Calculations on Fm-3m Pd(100) on Pm-3m LaAlO3(110), fit 3 with r2SCAN+rVV10 yield a shortest nearest-neighbor distance across the interface of 2.02 angstrom and an interfacial dipole energy of 0.661 eV.